diamond cubic Si (space group Fd-3m), substitutional cobalt dopant, charge -2, spin 3/2, about Td symmetry, nucleus: Si with 4 Si at 2.36 Å, 5.44 Å from the atom with the most spin, mean of 6 alike by DD-PBE0 on HSE06 geometries (remark: sensitive to the k-mesh) → spin density integrated over the atom's Voronoi cell 0.001 electrons